Mo((CH3)3CN)2(N(CH3)2)2 adsorbed on Si-terminated tetragonal MoSi2(112) precovered with 3.6 I per nm², lateral cell area: 1.65 nm² by RPBE//rev-vdW-DF2 (remark: the same calculation in rev-vdW-DF2 missed its lab check on clean surfaces) → energy of adsorption (negative = exothermic) 1.27 eV